First-principles data

When InPb (11-20) (space group R-3m, rhombohedral) (thickness t = 3.5 Å) is calculated with PET-MAD-S 1.6 (machine-learned potential), the γ_surf is 0.41 J/m2. When the (010) surface of TaNb2C3 (space group Immm) (6.7 Å film) is calculated with GGA-PBE, the γ_surf is 1.48 J/m2. We ran RPBE on Mn3Sn (0001) (space group P63/mmc, hexagonal) (thickness t = 6.4 Å) (remark: doubtful: it includes the strain energy of another functional's geometry) and found that its γ_surf is 1.45 J/m2. We ran PW91 on alpha-quartz SiO2 (0001) (space group P3221, trigonal) (thickness t = 9.1 Å) (remark: doubtful: it includes the strain energy of another functional's geometry) and found that its γ_surf is 2.33 J/m2. Experimentally, SiO2 (quartz, P3121) has a mean surface energy of 0.78 J/m² (powder).